DFT results

[r²SCAN] Pd6SiY2 in R-3m, rhombohedral: volume per atom = 17.5 Å3/atom
[HSE03] CaPdSi in P21/c, Co substituting for Pd, 1 in 8: mean density of states in a window of roughly ±0.4 eV centred on E_F = 0.297 states/eV per atom
[rVV10] AsClSe in P63mc, hexagonal, 2D form, 3-layer stack (remark: doubtful): workfunction = 7.09 eV
[r²SCAN] AlAs2Ga5N4 in Cm, monoclinic, neutral V_As defect (next to 2 Al and 2 Ga), supercell of 36 atoms: mean outward relaxation of the nearest neighbours around the defect = -0.316 Å, largest displacement of a host atom = 0.648 Å
[LDA] MgC2 in P42/mnm, Mo substituting for Mg, 1 in 16: net spin magnetic moment per cell = 2 μ_B, largest on-site spin moment = 1.406 μ_B
[PBEsol] AsBaHfO8P in Cm, monoclinic (remark: doubtful): hole effective mass m_h* harmonically averaged over directions = 3.877 m0
[HSE03+SOC] Sc3SiN, (100) film, about 9 Å thick (on the ordered crystal's own axes): workfunction = 2.45 eV
[LDA] AuPd6Sn12 in R-3, rhombohedral, neutral Au_i defect, supercell of 38 atoms (remark: doubtful): mean density of states in a window of roughly ±0.4 eV centred on E_F = 0.444 states/eV per atom
[HSE06] Pt3Si in C2/m, (010) surface, 3.9 Å film: computed VBM–CBM gap = 0.00 eV
[r2SCAN+D3(BJ)] As2CsNaPt in Cmcm, orthorhombic, (100)-oriented surface, slab thickness = 10.2 Å: ionization energy = 2.02 eV
[PBEsol] AsGe5Pt9 in Pm, monoclinic, closely spaced dopants (remark: doubtful): binding energy E_b of the defect pair (negative for attraction) = 0.054 eV
[HSE12s] Mo6NbTa5 in Immm, orthorhombic, (001)-oriented surface, slab thickness = 13.5 Å: workfunction = 4.71 eV
[r2SCAN+D3(BJ)] RbBe2F5 in C2: low-frequency dielectric constant = 4.4
[rVV10] Hf4Ta4Te3Se in I4mm: ΔH_f = -0.46 eV atom⁻¹
[HSE06] ilmenite LiNbO3: computed largest energy gap near the Fermi level = 5.513 eV, computed energy of the lowest unoccupied state relative to the highest occupied state = 5.513 eV [experimental value: LiNbO3 (trigonal, R3c): band gap = 4.0 eV]
[HSE06] OSr2Te in P4/nmm, tetragonal: computed largest energy gap near the Fermi level = 2.830 eV, computed energy of the lowest unoccupied state relative to the highest occupied state = 2.830 eV
[r2SCAN0] Bi2Cl2SSe in P3m1, trigonal: computed largest energy gap near the Fermi level = 2.933 eV, computed energy of the lowest unoccupied state relative to the highest occupied state = 2.933 eV
[r²SCAN] PdSr4Zn3 in Pmm2, orthorhombic, Au_Zn defect (site 3 of 3), sublattice concentration 1/12: a-axis length = 4.533 Å, lattice parameter b = 4.549 Å, c-axis length = 11.70 Å, average of the 2 shortest interatomic distances from the doping site = 2.708 Å, change in cell volume per atom = -0.483 %
[r²SCAN] GaIr3Sc2 in P-3m1, trigonal, Sn_Ga defect, sublattice concentration 1/6: mean density of states in a window of roughly ±0.4 eV centred on E_F = 0.387 states/eV per atom
[PET-OMat-S (machine-learned potential)] NaAlSe2 in I-42d, (110) surface, 7.0 Å film: surface energy σ = 0.39 J m⁻²
[r²SCAN] Au3HfNaTe4 in P-43m, cubic, neutral Hf_Na defect, 36-atom host supercell, chemical potentials taken from the elemental phases: defect formation enthalpy ΔH_f = 3.92 eV
[HSE06] Rh3W in I4/mmm, tetragonal, (100)-oriented surface, slab thickness = 3.8 Å: workfunction = 4.65 eV
[HSE06] orthorhombic BeN2Si in Pna21, orthorhombic, (100)-oriented surface, slab thickness = 7.5 Å: computed minimum direct band gap = 3.894 eV
[r²SCAN] SrZn3 in R-3m, rhombohedral: a-axis length = 4.333 Å, c-axis length = 16.62 Å, density ρ = 5.230 g cm⁻³, mean nearest-neighbour distance = 2.718 Å, shortest interatomic contact = 2.545 Å